Computed values

With PET-OMat-S (machine-learned potential), we obtain for the (100) face of YAg8 [I4/mmm] (8.8-Å-thick slab) a surface energy γ of 0.8 J m⁻².

With PET-MAD-S 1.6 (machine-learned potential), we obtain for CsAcCl4 [Fd-3m] a VRH shear modulus G of 7.28 GPa, a Young's modulus (Voigt–Reuss–Hill average) of 20.00 GPa, an elastic stiffness constant C11 of 40.35 GPa, an elastic stiffness constant C12 of 19.13 GPa, an elastic stiffness constant C44 of 5.64 GPa and a frequency of the highest optical mode at Γ in the computed cell of 218.7 cm-1.

Calculations on a neutral tungsten vacancy defect (Vac_W) in Ti5WRu4 [P4/mmm] (40-atom supercell, referenced to the pure elements) with r²SCAN yield a ΔE_f of 1.9 eV.

With r²SCAN, we obtain for the (001) face of BaPt4B4 [I4/m] (3.5-Å-thick slab) a work function Φ of 3.6 eV.